Calculated properties

* NiGa₂Al₆ (space group Immm): r²SCAN Fermi-level density of states 0.24 per eV per atom
* RuIn₂ (space group P4/mmm): r²SCAN Fermi-level density of states 0.42 per eV per atom
* YBi₃ (space group Pmm2): r²SCAN+rVV10 Fermi-level density of states 0.079 per eV per atom
* Ag5AtF4 (space group C2/m): r²SCAN Fermi-level density of states 0.017 per eV per atom
* FeCo₆Ga₃ (space group P2₁/m): r²SCAN Fermi-level density of states 0.27 per eV per atom
* WCoRh2 (space group Amm2): r²SCAN Fermi-level density of states 0.48 per eV per atom
* LaIrPtGa₂ (space group P4/nmm): r²SCAN Fermi-level density of states 0.47 per eV per atom
* Ni7Ir2Cu2 (space group P-1): r²SCAN Fermi-level density of states 0.92 per eV per atom
* Ba₃Pd₂Ga₄ (space group P6̄m2): r²SCAN Fermi-level density of states 0.62 per eV per atom
* BaMgPdAg (space group R3m): r²SCAN Fermi-level density of states 0.34 per eV per atom
* Rh₃ZnAl₂ (space group P4/mmm): r²SCAN Fermi-level density of states 0.21 per eV per atom
* BaLaRh (space group R3̄m): r²SCAN+rVV10 Fermi-level density of states 0.51 per eV per atom
* La₆FeBi₂ (space group Fm3̄m): r²SCAN+rVV10 Fermi-level density of states 0.59 per eV per atom
* Ba₂Pd₇Al₁₂ (space group P6̄): r²SCAN Fermi-level density of states 0.44 per eV per atom
* LaY₃Te₄ (space group Cmmm): r²SCAN+rVV10 Fermi-level density of states 0.59 per eV per atom
* ScPdAuGa (space group F4̄3m): r²SCAN Fermi-level density of states 0.46 per eV per atom